DFT results

At the r2SCAN meta-GGA level, a N$_\text{S}$ center (site 1 of 6) in Cd$_{2}$MgS$_{3}$ [P3m1, #156] (substitution level 1/18) shows a cell length a of 4.076 Å, a unit-cell parameter c of 19.88 Å, a ⟨d$_{NN}$⟩ (dopant site, 4-fold coordination) of 2.104 Å and a volumetric strain based on volume per atom of -2.871 %.
According to DFT (PBEsol), a Ge$_\text{Al}$ center (next to 2 Ag and 10 Al) in Al$_{6}$Ag$_{5}$ [C2/m, #12] (substitution level 1/18) has a DOS within ~0.4 eV of E$_{F}$ of 0.292 states/eV per atom.